DFT results

compound  symmetry  method  bulk over shear modulus  longitudinal sound speed [km/s]  transverse sound speed [km/s]  mean sound speed [km/s]  Debye temperature [K]  minimum lattice thermal conductivity [W/(m K)]
Sr2Se3O8  No. 2  r2SCAN  2.00  3.58  1.96  2.18  253  0.63